First-principles data

Formula  System  Functional  Remark  Result
wz-GaN with a cation-site Sc concentration of 8.33%  stress-free, one quasi-random Ga44Sc4N48 cell, single domain  HSE06  not checked against measurements  elastic modulus C11 343 GPa; elastic modulus C12 135 GPa; elastic modulus C13 106 GPa; elastic modulus C33 353 GPa; elastic modulus C44 94 GPa
polar o-phase (Pca21) ZrO₂ containing uncompensated O vacancies at a site concentration of 3.12%  (001) film at 0% biaxial strain, Zr32O62 cell, single domain, axis 1 the long one and 3 along the polarization as counted from fluorite  LDA  not checked against measurements  elastic modulus C11 392 GPa; elastic modulus C22 373 GPa; elastic modulus C33 326 GPa; elastic modulus C23 123 GPa; elastic modulus C13 125 GPa; elastic modulus C12 167 GPa
polar orthorhombic (Pca21) HfO2 with Y on 6.25% of the cation sites and compensating vacancies on 1.56% of the O sites  (001) film at -2% biaxial strain, one quasi-random Hf30Y2O63 cell, single domain, axis 1 the long one and 3 along the polarization as counted from fluorite  PBEsol  not checked against measurements  elastic modulus C11 432 GPa; elastic modulus C22 389 GPa; elastic modulus C33 410 GPa; elastic modulus C23 147 GPa; elastic modulus C13 143 GPa; elastic modulus C12 194 GPa
wurtzite ZnO with Mg on 33.3% of the cation sites  (0001) film at +1% biaxial strain, one quasi-random Zn32Mg16O48 cell, single domain  PBEsol  not checked against measurements  elastic modulus C11 194 GPa; elastic modulus C12 111 GPa; elastic modulus C13 100 GPa; elastic modulus C33 168 GPa; elastic modulus C44 43 GPa
polar orthorhombic (Pca21) HfO2 with La on 6.25% of the cation sites and compensating vacancies on 1.56% of the O sites  (111) film at 0% biaxial strain, one quasi-random Hf30La2O63 cell, single domain, axis 1 the long one and 3 along the polarization as counted from fluorite  PBEsol  not checked against measurements  elastic modulus C11 352 GPa; elastic modulus C22 362 GPa; elastic modulus C33 364 GPa; elastic modulus C23 124 GPa; elastic modulus C13 112 GPa; elastic modulus C12 139 GPa
wurtzite GaN with Gd on 8.33% of the cation sites  (0001) film at -3% biaxial strain, one quasi-random Ga44Gd4N48 cell, single domain  r²SCAN+rVV10  not checked against measurements  elastic modulus C11 355 GPa; elastic modulus C12 171 GPa; elastic modulus C13 125 GPa; elastic modulus C33 392 GPa; elastic modulus C44 74 GPa
wz-AlN with a cation-site Sc concentration of 33.3%  (0001) film at +2% biaxial strain, one quasi-random Al32Sc16N48 cell, single domain  r²SCAN+rVV10  not checked against measurements  elastic modulus C11 297 GPa; elastic modulus C12 140 GPa; elastic modulus C13 131 GPa; elastic modulus C33 162 GPa; elastic modulus C44 119 GPa
polar orthorhombic (Pca21) Hf0.5Zr0.5O2 with W on 6.25% of the cation sites and compensating vacancies on 3.12% of the cation sites  stress-free, one quasi-random Zr15Hf14W2O64 cell, single domain, axis 1 the long one and 3 along the polarization as counted from fluorite  LDA  not checked against measurements  elastic modulus C11 376 GPa; elastic modulus C22 367 GPa; elastic modulus C33 347 GPa; elastic modulus C23 126 GPa; elastic modulus C13 117 GPa; elastic modulus C12 154 GPa
wz-Al₀.₈₃Sc₀.₁₇N with a cation-site Lu concentration of 8.33%  stress-free, one quasi-random Al36Sc8Lu4N48 cell, single domain  LDA  not checked against measurements  elastic modulus C11 316 GPa; elastic modulus C12 155 GPa; elastic modulus C13 135 GPa; elastic modulus C33 233 GPa; elastic modulus C44 100 GPa
wurtzite GaN co-doped with Mg (16.7% of cation sites) and Ta (8.33% of cation sites)  stress-free, one quasi-random Ga36Mg8Ta4N48 cell, single domain  r²SCAN+rVV10  not checked against measurements  elastic modulus C11 309 GPa; elastic modulus C12 128 GPa; elastic modulus C13 103 GPa; elastic modulus C33 312 GPa; elastic modulus C44 83 GPa
wz-BeO with a cation-site Mg concentration of 16.7%  stress-free, one quasi-random Be40Mg8O48 cell, single domain  LDA  not checked against measurements  elastic modulus C11 370 GPa; elastic modulus C12 138 GPa; elastic modulus C13 119 GPa; elastic modulus C33 362 GPa; elastic modulus C44 115 GPa
polar orthorhombic (Pca21) ZrO₂ with Be on 3.12% of the cation sites and compensating vacancies on 1.56% of the O sites  (001) film at +2% biaxial strain, one quasi-random Zr31BeO63 cell, single domain, axis 1 the long one and 3 along the polarization as counted from fluorite  r²SCAN+rVV10  not checked against measurements  elastic modulus C11 233 GPa; elastic modulus C22 325 GPa; elastic modulus C33 302 GPa; elastic modulus C23 85 GPa; elastic modulus C13 66 GPa; elastic modulus C12 70 GPa
polar Pca2₁ phase of Hf₀.₅Zr₀.₅O₂ with 3.12 cat.% Ga and 3.12 cat.% Ta  stress-free, one quasi-random Hf15Zr15GaTaO64 cell, single domain, axis 1 the long one and 3 along the polarization as counted from fluorite  HSE06  not checked against measurements  elastic modulus C11 332 GPa; elastic modulus C22 404 GPa; elastic modulus C33 402 GPa; elastic modulus C23 130 GPa; elastic modulus C13 92 GPa; elastic modulus C12 125 GPa
wurtzite GaN co-doped with Ca (16.7% of cation sites) and Hf (16.7% of cation sites)  (0001) film at -2% biaxial strain, one quasi-random Ga32Ca8Hf8N48 cell, single domain  LDA  not checked against measurements  elastic modulus C11 259 GPa; elastic modulus C12 138 GPa; elastic modulus C13 125 GPa; elastic modulus C33 267 GPa; elastic modulus C44 54 GPa
polar orthorhombic (Pca21) HfO2 with Ce on 6.25% of the cation sites  (111) film at -2% biaxial strain, one quasi-random Hf30Ce2O64 cell, single domain, axis 1 the long one and 3 along the polarization as counted from fluorite  PBEsol  not checked against measurements  elastic modulus C11 419 GPa; elastic modulus C22 406 GPa; elastic modulus C33 390 GPa; elastic modulus C23 145 GPa; elastic modulus C13 142 GPa; elastic modulus C12 178 GPa
wurtzite ZnO co-doped with Li (25% of cation sites) and In (25% of cation sites)  stress-free, one quasi-random Zn24Li12In12O48 cell, single domain  r²SCAN+rVV10  not checked against measurements  elastic modulus C11 145 GPa; elastic modulus C12 89 GPa; elastic modulus C13 81 GPa; elastic modulus C33 99 GPa; elastic modulus C44 36 GPa
wurtzite GaN co-doped with Li (4.17% of cation sites) and Ti (8.33% of cation sites)  stress-free, one quasi-random Ga42Ti4Li2N48 cell, single domain  HSE06  not checked against measurements  elastic modulus C11 333 GPa; elastic modulus C12 128 GPa; elastic modulus C13 101 GPa; elastic modulus C33 354 GPa; elastic modulus C44 91 GPa
wurtzite Al0.67Sc0.33N with La on 8.33% of the cation sites  stress-free, one quasi-random Al28Sc16La4N48 cell, single domain  r²SCAN+rVV10  not checked against measurements  elastic modulus C11 254 GPa; elastic modulus C12 139 GPa; elastic modulus C13 121 GPa; elastic modulus C33 213 GPa; elastic modulus C44 81 GPa
wz-AlN with a cation-site Ga concentration of 16.7%  stress-free, one quasi-random Al40Ga8N48 cell, single domain  PBEsol  not checked against measurements  elastic modulus C11 372 GPa; elastic modulus C12 135 GPa; elastic modulus C13 103 GPa; elastic modulus C33 365 GPa; elastic modulus C44 106 GPa
wz-AlN with a cation-site Lu concentration of 33.3%  (0001) film at -3% biaxial strain, one quasi-random Al32Lu16N48 cell, single domain  r²SCAN+rVV10  not checked against measurements  elastic modulus C11 304 GPa; elastic modulus C12 155 GPa; elastic modulus C13 135 GPa; elastic modulus C33 294 GPa; elastic modulus C44 64 GPa
wurtzite AlN with Mg on 25% of the cation sites and Zr on 25% of the cation sites, with the dopants filling whole columns along c  stress-free, Al24Mg12Zr12N48 cell, single domain  r2SCAN  not checked against measurements  elastic modulus C11 283 GPa; elastic modulus C12 142 GPa; elastic modulus C13 115 GPa; elastic modulus C33 207 GPa; elastic modulus C44 100 GPa
polar orthorhombic (Pca21) ZrO2 with Sn on 6.25% of the cation sites and uncompensated vacancies on 1.56% of the O sites  stress-free, one quasi-random Zr30Sn2O63 cell, single domain, axis 1 the long one and 3 along the polarization as counted from fluorite  r²SCAN+rVV10  not checked against measurements  elastic modulus C11 336 GPa; elastic modulus C22 359 GPa; elastic modulus C33 356 GPa; elastic modulus C23 116 GPa; elastic modulus C13 91 GPa; elastic modulus C12 125 GPa
wz-AlN with a cation-site Yb concentration of 4.17%  stress-free, one quasi-random Al46Yb2N48 cell, single domain  PBEsol  not checked against measurements  elastic modulus C11 358 GPa; elastic modulus C12 136 GPa; elastic modulus C13 112 GPa; elastic modulus C33 328 GPa; elastic modulus C44 105 GPa
wurtzite GaN with Lu on 16.7% of the cation sites  (0001) film at +3% biaxial strain, one quasi-random Ga40Lu8N48 cell, single domain  r2SCAN  not checked against measurements  elastic modulus C11 262 GPa; elastic modulus C12 99 GPa; elastic modulus C13 99 GPa; elastic modulus C33 245 GPa; elastic modulus C44 90 GPa